r²SCAN predicts that La on Ta's site in amorphous Ni50Ta50 (mean over sites) (remark: not checked against measurements; a learned potential made the glass; only 2 sites gave a value) has a substitution energy relative to bulk La and bulk Ta of 2.70 eV.
rev-vdW-DF2 gives a single Nb-for-Ti substitution 1.3 Å under the terminating Al plane of Al3Ti(110) (remark: this method missed its lab check on pure metals) a Nb-for-Ti substitution energy vs. solid niobium and titanium of -0.08 eV and an impurity segregation energy, E(this site) − E(same site type 4.0 Å deep) of -0.02 eV.
RPBE on r²SCAN geometries predicts that Pt-for-Pd substitution in amorphous Pd80Si20 (averaged over the different sites) (remark: not checked against measurements; a learned potential made the glass) has a substitution energy relative to bulk Pt and bulk Pd of 0.02 eV.
r²SCAN+rVV10 on rescaled rev-vdW-DF2 geometries gives the Mg_Ni defect 0.1 Å beneath the Ni/Si-terminated (010) surface of NiSi (crystal axes b, a, c in order of increasing length) (remark: the same calculation in rev-vdW-DF2 missed its lab check on pure metals; metastable, as a structure with a displaced host atom lies lower) an incorporation energy of Mg in place of Ni with respect to crystalline Mg and ferromagnetic crystalline Ni of 0.01 eV and an impurity segregation energy, E(this site) − E(same site type 5.0 Å deep) of -2.70 eV.
PBEsol on r²SCAN geometries predicts that Be-for-Ni substitution in amorphous Ni50Ta50 (averaged over the different sites) (remark: not checked against measurements; a learned potential made the glass; only 2 sites gave a value) has a substitution energy relative to bulk Be and bulk Ni of 0.20 eV.
RPBE on r²SCAN geometries predicts that Ga-for-Ti substitution in amorphous Ti47N33O20 (averaged over the different sites) (remark: not checked against measurements; a learned potential made the glass) has a substitution energy relative to bulk Ga and bulk Ti of 3.69 eV.
rev-vdW-DF2 predicts that Hf in place of one Mo atom in the top plane of the Mo(100) surface (remark: this method missed its lab check on pure metals) has a Hf-for-Mo substitution energy vs. solid hafnium and molybdenum of -1.18 eV and an impurity segregation energy, E(this site) − E(same site type 4.6 Å deep) of -1.10 eV.
r²SCAN+rVV10 on rescaled rev-vdW-DF2 geometries gives substitutional Mg at a lattice site 0.7 Å below the stepped Rh(211) surface (remark: the same calculation in rev-vdW-DF2 missed its lab check on pure metals; the slab may have a lower magnetic state) a Mg-for-Rh substitution energy vs. solid magnesium and rhodium of -1.62 eV and an impurity segregation energy, E(this site) − E(same site type 4.5 Å deep) of -1.03 eV.
r²SCAN+rVV10 on rescaled rev-vdW-DF2 geometries predicts that the H_Co defect 4.3 Å beneath the Co/Si-terminated (100) surface of CoSi (H off-centre in the vacancy, vacancy formation energy included) (remark: the same calculation in rev-vdW-DF2 missed its lab check on pure metals; the slab may have a lower magnetic state; the clean slab may be magnetic) has an E_sub(H_Co), references ½ H2 gas and FM solid Co of 1.75 eV.
rev-vdW-DF2 gives S in place of one Ta atom 0.6 Å below the N-terminated ε-TaN(10-11) surface (S relaxes off the site) (remark: this method missed its lab check on pure metals; metastable, as the impurity lies over 1 eV lower away from the site) an incorporation energy of S in place of Ta (vs. gaseous H2S less H2 for S, crystalline Ta for the removed atom) of 0.93 eV.
RPBE on r²SCAN geometries predicts that Re-for-Ta substitution in amorphous Ir45Ta55 (averaged over the different sites) (remark: not checked against measurements; a learned potential made the glass; only 2 sites gave a value) has a substitution energy relative to bulk Re and bulk Ta of -0.01 eV.
r²SCAN+rVV10 on rescaled rev-vdW-DF2 geometries gives the Si-terminated PtSi(011) slab with Pd substituted at one Si site 1.9 Å below the surface (crystal axes b, a, c in order of increasing length) (remark: the same calculation in rev-vdW-DF2 missed its lab check on pure metals) a Pd-for-Si substitution energy vs. solid palladium and silicon of 1.16 eV and an impurity segregation energy, E(this site) − E(same site type 5.1 Å deep) of 0.20 eV.
RPBE on rescaled rev-vdW-DF2 geometries predicts that a single In-for-Ni substitution 1.4 Å under the terminating Al plane of NiAl(100) (In moves off-site on relaxation) (remark: the same calculation in rev-vdW-DF2 missed its lab check on pure metals; the clean slab may be magnetic; metastable, as the impurity lies over 1 eV lower away from the site) has an E_sub (In from InH3(g) − 3/2 H2(g), Ni to FM bulk Ni) of 0.55 eV.
rev-vdW-DF2 gives Ir in place of one Ni atom 4.0 Å below the ferromagnetic Ni(111) surface (remark: this method missed its lab check on pure metals) an incorporation energy of Ir in place of Ni with respect to crystalline Ir and ferromagnetic crystalline Ni of 0.15 eV.
r²SCAN predicts that P on Ta's site in amorphous Ru37Ta37N26 (mean over sites) (remark: not checked against measurements; a learned potential made the glass; only 2 sites gave a value) has a substitution energy relative to bulk P and bulk Ta of 1.56 eV.
rev-vdW-DF2 predicts that substitutional Nb on the Si site 0.5 Å below the Si/Ti-terminated C54-TiSi2(131) surface (a < b < c setting) (remark: this method missed its lab check on pure metals) has a Nb-for-Si substitution energy vs. solid niobium and silicon of 0.37 eV and an impurity segregation energy, E(this site) − E(same site type 4.6 Å deep) of -1.07 eV.
RPBE on rescaled rev-vdW-DF2 geometries predicts that a single Ta_Si substitutional defect in the first atomic layer of tetragonal MoSi2(110) with mixed Mo/Si termination (remark: the same calculation in rev-vdW-DF2 missed its lab check on pure metals) has a Ta-for-Si substitution energy vs. solid tantalum and silicon of 0.44 eV and an impurity segregation energy, E(this site) − E(same site type 4.5 Å deep) of -1.70 eV.
RPBE on rescaled rev-vdW-DF2 geometries gives Al/Co-terminated CoAl(110) with one outermost Al atom replaced by Rh (remark: the same calculation in rev-vdW-DF2 missed its lab check on pure metals) a Rh-for-Al substitution energy vs. solid rhodium and aluminum of 1.50 eV and an impurity segregation energy, E(this site) − E(same site type 4.1 Å deep) of -0.57 eV.
rev-vdW-DF2 predicts that a single Pd-for-Rh substitution 0.5 Å deep in Si-terminated RhSi(011) (MnP prototype) (crystal axes b, a, c in order of increasing length) (remark: this method missed its lab check on pure metals) has a Pd-for-Rh substitution energy vs. solid palladium and rhodium of 0.17 eV and an impurity segregation energy, E(this site) − E(same site type 3.3 Å deep) of -0.20 eV.
BEEF-vdW on rescaled rev-vdW-DF2 geometries predicts that a single Ni-for-N substitution in the top atomic plane of a TiN(100) slab (Ni moves off-site on relaxation) (remark: the same calculation in rev-vdW-DF2 missed its lab check on pure metals) has a substitution energy (Ni taken from ferromagnetic solid Ni, N returned to gaseous NH3 minus 3/2 H2) of 2.33 eV and an impurity segregation energy, E(this site) − E(same site type 4.3 Å deep) of -1.97 eV.
r²SCAN+rVV10 on rescaled rev-vdW-DF2 geometries predicts that W in place of one Ru atom 2.3 Å below the Ru(10-11) surface (remark: the same calculation in rev-vdW-DF2 missed its lab check on pure metals) has a W-for-Ru substitution energy vs. solid tungsten and ruthenium of -0.49 eV and an impurity segregation energy, E(this site) − E(same site type 4.4 Å deep) of -0.28 eV.
r²SCAN predicts that Zn-for-Ta substitution in amorphous Ta40W35Si25 (averaged over the different sites) (remark: not checked against measurements; a learned potential made the glass; only 2 sites gave a value) has a substitution energy relative to bulk Zn and bulk Ta of 1.10 eV.
rev-vdW-DF2 predicts that the H_Si defect 3.1 Å beneath the Ni-terminated (100) surface of δ-Ni2Si (axes b < a < c, H sits at the side of the vacancy, whose formation is included) (remark: this method missed its lab check on pure metals; the clean slab may be magnetic) has a substitutional energy of H in place of Si (H from ½ H2 gas, Si to bulk Si) of 2.34 eV.
r²SCAN+rVV10 on rescaled rev-vdW-DF2 geometries gives the Si-terminated CoSi2(111) slab with Pd substituted at one Si site 6.1 Å below the surface (remark: the same calculation in rev-vdW-DF2 missed its lab check on pure metals; the thin clean slab is slightly more stable with its upper planes slid) a Pd-for-Si substitution energy vs. solid palladium and silicon of 1.03 eV.
rev-vdW-DF2 gives the Si-terminated ZrSi2(021) slab with Nb substituted at one Si site 0.4 Å below the surface (axes c < a < b, Nb relaxes off the site) (remark: this method missed its lab check on pure metals; metastable, as a structure with a displaced host atom lies lower) a Nb-for-Si substitution energy vs. solid niobium and silicon of 2.33 eV and an impurity segregation energy, E(this site) − E(same site type 5.3 Å deep) of -0.24 eV.
BEEF-vdW on rescaled rev-vdW-DF2 geometries gives the Mo_Si defect 0.7 Å beneath the Si/Ti-terminated (210) surface of TiSi (in the b < c < a setting) (remark: the same calculation in rev-vdW-DF2 missed its lab check on pure metals) a Mo-for-Si substitution energy vs. solid molybdenum and silicon of 2.51 eV and an impurity segregation energy, E(this site) − E(same site type 5.0 Å deep) of -0.31 eV.
PBEsol on r²SCAN geometries gives Zr on Ta's site in amorphous Ta75Si25 (mean over sites) (remark: not checked against measurements; a learned potential made the glass) a substitution energy relative to bulk Zr and bulk Ta of 0.32 eV.
r²SCAN gives P on W's site in amorphous W36Si14N50 (mean over sites) (remark: not checked against measurements; a learned potential made the glass; the glass settled further at some sites) a substitution energy relative to bulk P and bulk W of 0.59 eV.
RPBE on rescaled rev-vdW-DF2 geometries gives the Sc-terminated ScSi(010) slab with Sb substituted at one Sc site 4.8 Å below the surface (axes c < a < b) (remark: the same calculation in rev-vdW-DF2 missed its lab check on pure metals) an E_form(Sb_Sc) with respect to SbH3(g) − 3/2 H2(g) and solid Sc of 2.16 eV.